First-principles data

Crystal, System, Theory, "Bader atomic charge of the Cu atom taking part in the reaction, at the transition state [e]", "Bader atomic charge of the Si atom taking part in the reaction, at the transition state [e]", "Bader atomic charge of the Cl atom taking part in the reaction, at the transition state [e]"
bare Cu(111), "reaction SiMe3Cl → SiMe3* + Cl* (SiMe3Cl = chlorotrimethylsilane), 0.88 nm² cell", r²SCAN+rVV10, -0.01, 2.65, -0.65